Simulation summary

Compound & Symmetry & Method & Electronic density of states near the Fermi level (within about 0.4 eV) [states/eV per atom] \\
\hline
Sr8PtBi5 & I-4 & r2SCAN+D3(BJ) & 0.539 \\